formula, case, method, Mn–O_sulfuryl distance [Å], r_min(Mn–O_water) [Å], longest Mn–water bond distance [Å]
[Mn(SO4)(H2O)5]+ in aqueous media, "octahedral, quintet, ligand bound by 1 sulfuryl O; ligand, in any protonation state: sulfate", B3LYP-D4/C-PCM with no outer waters, 1.837, 1.982, 2.185